Computed values

When gaseous GaCl2(iPr-amd) (name: dichloro(N,N'-diisopropylacetamidinato)gallium) is calculated with binary-encounter-Bethe (BEB) theory on Hartree-Fock orbitals with an ωB97M-V threshold (remark: not checked against measurements), the total ionisation cross section σ$_{ion}$ for 70 eV electrons is 31.4 Å², the total ionisation cross section σ$_{ion}$ for 100 eV electrons is 30.9 Å², the total ionisation cross section σ$_{ion}$ for 200 eV electrons is 24.9 Å², the total ionisation cross section σ$_{ion}$ for 500 eV electrons is 14.8 Å² and the total ionisation cross section σ$_{ion}$ for 1000 eV electrons is 9.08 Å².

When gaseous In(O)H (name: hydridooxoindium) is calculated with binary-encounter-Bethe (BEB) theory on G0W0 levels//ωB97X-D3(BJ) (remark: not checked against measurements), the total ionisation cross section σ$_{ion}$ for 70 eV electrons is 6.97 Å², the total ionisation cross section σ$_{ion}$ for 100 eV electrons is 6.95 Å², the total ionisation cross section σ$_{ion}$ for 200 eV electrons is 5.87 Å², the total ionisation cross section σ$_{ion}$ for 500 eV electrons is 3.68 Å² and the total ionisation cross section σ$_{ion}$ for 1000 eV electrons is 2.31 Å².

When gaseous Mn(SiH3)(CO)4 (name: tetracarbonyl(silyl)manganese) is calculated with binary-encounter-Bethe (BEB) theory on G0W0 levels//ωB97X-D3(BJ) (remark: not checked against measurements), the total ionisation cross section σ$_{ion}$ for 70 eV electrons is 19.9 Å², the total ionisation cross section σ$_{ion}$ for 100 eV electrons is 20.1 Å², the total ionisation cross section σ$_{ion}$ for 200 eV electrons is 17.0 Å², the total ionisation cross section σ$_{ion}$ for 500 eV electrons is 10.6 Å² and the total ionisation cross section σ$_{ion}$ for 1000 eV electrons is 6.57 Å².

When gaseous InFCl (name: chlorofluoroindium) is calculated with binary-encounter-Bethe (BEB) theory on G0W0 levels//ωB97X-D3(BJ) (remark: not checked against measurements), the total ionisation cross section σ$_{ion}$ for 70 eV electrons is 8.59 Å², the total ionisation cross section σ$_{ion}$ for 100 eV electrons is 8.61 Å², the total ionisation cross section σ$_{ion}$ for 200 eV electrons is 7.28 Å², the total ionisation cross section σ$_{ion}$ for 500 eV electrons is 4.56 Å² and the total ionisation cross section σ$_{ion}$ for 1000 eV electrons is 2.85 Å².